Simulation summary

r2SCAN+rVV10 run on C19H14O3 in P-1 finished: distance to the next valence band = 0.18 eV
r2SCAN run on Ag₅F₄I in C2/m, #12 finished: distance to the next valence band = 0.09 eV
r2SCAN+rVV10 run on B₂F₈Sr in P-3m1, #164 finished: distance to the next valence band = 0.00 eV
r2SCAN run on MgNd₂O₆Ti in P2₁/c, #14 finished: distance to the next valence band = 0.00 eV